Calculated properties

Compound & Case & Method & Remark & Result \\
\hline
thermal ALD of Mo on Mo(110) from Mo(C6H6)2, then O2 & doses: 10 Pa for 2 s then 100 Pa for 10 s, with 5 s purges & a mean-field microkinetic model on rev-vdW-DF2 (worse than guessing on published processes) & this model missed its lab check; the model has no sink for the precursor's carbon, so any that stays limits growth; saturation is unsure, as dense layers rebuild the surface; unlimited, CVD-like growth from an endless supply of gas, with solid C favoured; the precursor alone deposits more if its residues can form a compound & net Mo growth per cycle (400 °C) 54 atoms/nm² \\
thermal ALD of MoSi2 on Si-terminated hexagonal MoSi2(10-11) from MoOCl4, then SiHCl3, then H2 & doses: 10 Pa for 2 s then 100 Pa for 10 s then 100 Pa for 10 s, with 5 s purges & a mean-field microkinetic model on r2SCAN+rVV10//rev-vdW-DF2 (worse than guessing on published processes) & this model missed its lab check; some by-products' volatility is assumed; saturation is unsure, as dense layers rebuild the surface; no growth of MoSi2, with solid MoCl2 favoured; that may be false, as this functional puts deposition too far uphill & net Mo growth per cycle (100 °C) 0.00 atoms/nm²; net Si growth per cycle (100 °C) -0.010 atoms/nm² \\